formula; symmetry; system; theory; result
rhombohedral AlSb; R-3m; -; DFT (PBE); "density of states N(E) averaged over approximately E_F ± 0.2 eV 0.548 states/eV per atom; Fermi velocity averaged over the Fermi surface 12.92 10⁵ m/s"
tetragonal AgNb; P4/mmm; under biaxial strain of +1.5% in the (001) plane; LAK; "density of states N(E) averaged over approximately E_F ± 0.2 eV 0.933 states/eV per atom; Fermi velocity averaged over the Fermi surface 5.329 10⁵ m/s"
trigonal PtS2Se2Ta; P-3m1; under biaxial strain of -0.5% in the (0001) plane; DFT-LDA; density of states N(E) averaged over approximately E_F ± 0.2 eV 0.348 states/eV per atom
tetragonal Se5TaV; I4mm; pressurized to 1.5 GPa; DFT-LDA; density of states N(E) averaged over approximately E_F ± 0.2 eV 0.623 states/eV per atom
cubic ordered Hf0.75Zr0.25N; Pm-3m; -; TPSS; density of states N(E) averaged over approximately E_F ± 0.2 eV 0.317 states/eV per atom
CaAgGe; P-62m; +1.5% biaxial strain in the (0001) plane; rSCAN; "density of states N(E) averaged over approximately E_F ± 0.2 eV 0.559 states/eV per atom; elastic strain energy 3.083 meV atom⁻¹; mean in-plane normal stress in the tension-positive convention 1.485 GPa"
trigonal ordered Ta1.5Nb0.5CN; P3m1; +1% [0001] uniaxial strain; DFT (PBE); "density of states N(E) averaged over approximately E_F ± 0.2 eV 0.591 states/eV per atom; elastic strain energy 1.009 meV atom⁻¹; uniaxial normal stress (compression negative) 2.286 GPa"
tetragonal ordered Ba0.5Sr0.5NbO3; P4/mmm; shear strain of +4.5% between the [110] and [001] directions; DFT (r2SCAN); "density of states N(E) averaged over approximately E_F ± 0.2 eV 0.257 states/eV per atom; elastic strain energy 6.652 meV atom⁻¹; shearing stress (τ) 3.477 GPa"